HSE06-D3(BJ)//r²SCAN+rVV10 gives the reaction O-H* + O-Pd(acac)* → (O)2Pd* + Hacac (later ligand exchange; following O-H* + Pd(acac)2 → O-Pd(acac)* + Hacac; the grafted Pd is bonded to one O and one OH of the surface) on a-SiO2 at a surface coverage of 4.1 OH/nm² (simulation box cross-sectional area: 1.45 nm2) (remark: not checked against measurements; one patch of a glass that a learned potential made; the initial surface has a lower form) a ΔEr (to separated products, best site found) of 2.73 eV. RPBE//rev-vdW-DF2 predicts that the reaction iPr-dad* → CH3CH(CH3)NCHCH* + CH3CH(CH3)N* on Al-terminated NiAl(100) (iPr-dad: 1,4-diisopropyl-1,4-diazabutadiene) (remark: not checked against measurements) has an energy of reaction with all species adsorbed separately of -1.13 eV. r²SCAN+rVV10//rev-vdW-DF2 gives the reaction Al(Me-amd)(CH3)* → Al(Me-amd)* + CH3* on Al/Cu-terminated η2-CuAl(001) (axes b < c < a) (Me-amd: N,N'-dimethylacetamidinate) (remark: this method puts whole depositions too far uphill) an energy of reaction with all species adsorbed separately of 0.93 eV. RPBE//rev-vdW-DF2 predicts that TaH3* → TaH2* + H* on the N-terminated ε-TaN(10-11) surface (remark: this method puts whole depositions too far uphill) has an energy of reaction with all species adsorbed separately of -0.15 eV.